DFT results

- AlC4SiV6 (P-6m2): GGA-PBEsol DOS within ~0.4 eV of EF 0.554 states/eV per atom
- Al3Co2NbTi2 (Pmm2), -1.2% uniaxial strain along [100]: PET-OMat-S (machine-learned potential) cell volume per atom 14.6 Å^3/atom
- ordered Ga1.5Al0.5NP (Cmm2): PET-MAD-S 1.6 (machine-learned potential) G_VRH 68.32 GPa, VRH-averaged elastic modulus E 171.9 GPa
- monoclinic GaInO3 (C2/m), +1.6% biaxial strain in the (001) plane, other dimensions held: DFT-LDA effective mass of electrons 0.19 m_0
- ordered In0.5Ga0.5P (Pmn21), -2% uniaxial strain along [100]: GGA-PBEsol cell length a 3.909 Å, lattice parameter b 8.023 Å, c 5.703 Å, D_calc 4.577 g cm⁻³, average distance from each atom to its closest neighbor 2.392 Å, shortest In nearest-neighbour distance 2.507 Å
- C4CrGeTi6 (P-6m2): GGA-PBE cell volume per atom 12.3 Å^3/atom
- MoSeTe (P-6m2), +1.2% biaxial strain in the (0001) plane: rev-vdW-DF2 cell volume per atom 23.2 Å^3/atom
- NbSi8Ta2Ti (Pmm2): revTPSS DOS within ~0.4 eV of EF 0.416 states/eV per atom